Calculated properties

crystal & case & method & calculated widest gap near the Fermi level [eV] & calculated gap between filled and empty levels [eV] \\
\hline
GaTe & antimony replacing tellurium (SbTe) in a sheet, 1-in-18 replacement & PBE & 1.161 & 0.000 \\